Calculated properties

| Compound | System | Functional | Remark | Result |
|---|---|---|---|---|
| Al substituting for Ga, with H added, near the a-HfO₂/a-InGaZnO₄ interface | 1.0 Å into the amorphous InGaZnO4 from interface 1 | hybrid DFT (HSE06) | one site in one model | total spin magnetisation in charge state +1 0.00 μB |
| amorphous In-Ga-Zn oxide (In:Ga:Zn = 1:2:1) | In atom (neighbours O at 2.10, 2.11, 2.14, 2.19 and 2.21 Å; nearest metal Ga at 3.02 Å; 6.35 Å from the defect) at interstitial H (charge 0; as H on metal; nearest metals Zn at 1.7 Å, Zn at 2.6 Å, Ga at 2.9 Å, Ga at 3.2 Å and Zn at 3.3 Å) | LAK on r2SCAN geometries | a learned potential made the glass; the structure isn't a minimum in HSE06; this form is never the stable one in HSE06 | local s spin magnetization inside the PAW sphere 0.001 electrons; p contribution to the atom's net spin in its projector augmented-wave (PAW) sphere 0.001 electrons; net spin of d character in the atom's projector augmented-wave sphere 0.000 electrons |
| [Cu(CH₄N₂S)(H₂O)₅]²⁺ complex in water | octahedral, doublet, ligand bound by 1 S; ligand, in any protonation state: thiourea | B3LYP-D4/C-PCM with no outer waters | a structure keeps a stray imaginary mode | d(O–H) of the most positively charged hydrogen 0.973 Å; ZPE correction 485.5 kJ/mol; coordination number of the Cu center 6 |
| SiBrCH₃(ads) → CH₃(ads) + SiBr(ads) on Si-terminated t-MoSi₂(112) | - | RPBE//rev-vdW-DF2 | not checked against measurements; the surface itself rearranges | energy of reaction with all species adsorbed separately -0.24 eV |